Calculated properties

According to PET-MAD-S 1.6 (machine-learned potential), Hf4CN3 (R-3m, rhombohedral) has a formation energy of -1.75 eV/atom. At the PBE+D3(BJ) level, Sb substituting for Se in Ga4TeSeS2 (P3m1) (1 in 4) shows a substitution energy of 1.93 eV. According to PET-MAD-S 1.6 (machine-learned potential), SnGe4Se2Te3 (Cm, monoclinic) has a volume of 27.4 Å³/atom. At the rev-vdW-DF2 level, a sheet of PbFBr (P4/nmm) (1 layer) shows a cleavage energy of 0.35 J/m2.